Computed values

Calculations on NiCuAl4 in P3m1 (-3% biaxial strain in the (10-10) plane) with DFT-r2SCAN (remark: doubtful) yield a strain energy per atom of 18.79 meV/atom.

With PET-OMAD-S+D3(BJ) (machine-learned potential), we obtain for CaGa4O7 in C2/c (+1.5% uniaxial strain along [010], other dimensions held) a strain energy per atom of 1.544 meV/atom and a longitudinal stress in uniaxial tension (+) or compression (−) of 2.482 GPa.

Calculations on Nb3Sb in Pm-3n (-1% uniaxial strain along [001]) with PET-OMat-S (machine-learned potential) yield a strain energy per atom of 0.935 meV/atom and a longitudinal stress in uniaxial tension (+) or compression (−) of -1.517 GPa.

With r²SCAN0, we obtain for molybdenum digermanide in P6222, No. 180 (under biaxial strain of +0.75% in the (0001) plane) a strain energy per atom of 1.867 meV/atom and a mean biaxial stress (tension positive) of 2.683 GPa.

With SevenNet-l3i5 (machine-learned potential), we obtain for Co2NiPt in Amm2, No. 38 (under biaxial strain of -3% in the (100) plane) a strain energy per atom of 31.34 meV/atom and a mean biaxial stress (tension positive) of -14.95 GPa.

Calculations on AlMo4TiW2 in R3m, No. 160 (uniaxial strain ∥ [0001]: -2%) with PET-OMat-S (machine-learned potential) yield a strain energy per atom of 4.982 meV/atom and a longitudinal stress in uniaxial tension (+) or compression (−) of -5.229 GPa.

With DFT-PBEsol, we obtain for ZrPtSi in Pnma (+2.4% uniaxial strain along [100]) a strain energy per atom of 6.433 meV/atom and a longitudinal stress in uniaxial tension (+) or compression (−) of 5.282 GPa.

Calculations on OTi6 in P-31c, No. 163 (under biaxial strain of +2.4% in the (10-10) plane) with SevenNet-0 (machine-learned potential) yield a strain energy per atom of 8.185 meV/atom and a mean biaxial stress (tension positive) of 3.648 GPa.

Calculations on Al2BiIn8P8Sb in Pm, No. 6 (under biaxial strain of +2% in the (010) plane) with PET-OMat-S (machine-learned potential) yield a strain energy per atom of 7.489 meV/atom and a mean biaxial stress (tension positive) of 2.099 GPa.

Calculations on SrZrO3 in Pnma (+1.2% uniaxial strain along [100]) with rigid-ion Morse (force field) yield a strain energy per atom of 1.273 meV/atom and a longitudinal stress in uniaxial tension (+) or compression (−) of 2.434 GPa.

Calculations on YAlGeO5 in Pbam (+4.5% biaxial strain in the (010) plane, other dimensions held) with DFT-r2SCAN yield a strain energy per atom of 51.97 meV/atom and a mean biaxial stress (tension positive) of 15.99 GPa.

Calculations on ordered La4PtSeTe0.5S1.5 in C2/m, No. 12 (under biaxial strain of -2.25% in the (100) plane) with PET-OMAD-S (machine-learned potential) yield a strain energy per atom of 15.48 meV/atom and a mean biaxial stress (tension positive) of -4.465 GPa.